First-principles data

Cs2K2OsO4 (space group C2/m), (010) facet, thickness t = 9.6 Å by AM05 (remark: doubtful: it includes the strain energy of another functional's geometry) → surface energy 0.43 J/m²
SrRu2SiP (space group I4mm), (100) facet, thickness t = 8.2 Å by HSEsol (remark: doubtful: it includes the strain energy of another functional's geometry) → surface energy 2.00 J/m²
In2GaAs2Sb (space group I-4m2), (100) surface, 6.4 Å film by r²SCAN → surface energy 0.56 J/m²
Ti4In (space group Immm), (010) facet, thickness t = 3.9 Å by PBEsol → surface energy 1.80 J/m²
HfVO4 (space group Pmmm), (001) surface, 10.0 Å film by r²SCAN → surface energy 0.79 J/m²
LaPt2Zn2 (space group I4/mmm), (100) facet, thickness t = 8.0 Å by HISS (remark: doubtful: it includes the strain energy of another functional's geometry) → surface energy 1.27 J/m²
Sc4OsCl4 (space group C2/c), (110) facet, thickness t = 15.9 Å by PBEsol → surface energy 0.19 J/m²
BaMnRuP2 (space group I-4m2), (100) surface, 7.8 Å film by SevenNet-l3i5 (machine-learned potential) → surface energy 0.88 J/m²
In2TiO3 (space group Pnma), (100) facet, thickness t = 6.0 Å by vdW-DF-cx (remark: doubtful: it includes the strain energy of another functional's geometry) → surface energy 0.55 J/m²
VAgAl2 (space group P4/mmm), (110) surface, 9.7 Å film by HSE12s (remark: doubtful: it includes the strain energy of another functional's geometry) → surface energy 1.59 J/m²
Zr2MoB6 (space group P6/mmm), (10-10) facet, thickness t = 13.9 Å by HSE06 (remark: doubtful: it includes the strain energy of another functional's geometry) → surface energy 2.89 J/m²
SrCu2Sn (space group R-3m), (11-20) facet, thickness t = 8.9 Å by r2SCAN-L (remark: doubtful: it includes the strain energy of another functional's geometry) → surface energy 0.80 J/m²
Sr6InAl (space group I4/mmm), (100) facet, thickness t = 14.3 Å by PBEsol → surface energy 0.47 J/m²
SrPtZn (space group P63/mmc), (11-20) surface, 4.3 Å film by r²SCAN → surface energy 0.86 J/m²
GaAl2P2Sb (space group Cm), (010) surface, 6.0 Å film by optB86b-vdW (remark: doubtful: it includes the strain energy of another functional's geometry) → surface energy 0.90 J/m²
K2TlPO4 (space group Imm2), (100) surface, 14.2 Å film by PBEsol → surface energy 0.42 J/m²
Sc2BiS (space group R-3m), (11-20) facet, thickness t = 3.8 Å by rev-vdW-DF2 (remark: doubtful: it includes the strain energy of another functional's geometry) → surface energy 0.85 J/m²
KCl3 (space group P-1), (001) surface, 22.8 Å film by r²SCAN → surface energy 0.06 J/m²
MnNi2Ga3 (space group P4/mmm), (110) facet, thickness t = 7.7 Å by r²SCAN → surface energy 1.24 J/m²
InSnBi (space group I4mm), (100) facet, thickness t = 3.6 Å by r2SCAN+SOC (remark: doubtful: it includes the strain energy of another functional's geometry) → surface energy 0.31 J/m²
perovskite YGaO3, (001) facet, thickness t = 7.9 Å by PBEsol → surface energy 1.46 J/m²
GdMn2Si2 (space group I4/mmm), (100) surface, 3.9 Å film by PBEsol+SOC → surface energy 2.21 J/m²
Ir2B3 (space group P63/mmc), (10-10) facet, thickness t = 10.7 Å by PET-OMat-S (machine-learned potential) → surface energy 1.58 J/m²
TiWO3 (space group C2/m), (001) facet, thickness t = 13.3 Å by r2SCAN+D3(BJ) → surface energy 1.37 J/m²